Computed values

formula & symmetry & case & theory & energy of formation [eV] \\
\hline
rhombohedral Cd$_2$STe & No. 160 & neutral copper interstitial, 48-atom supercell, referenced to the pure elements & r2SCAN+D3(BJ) & 1.82 \\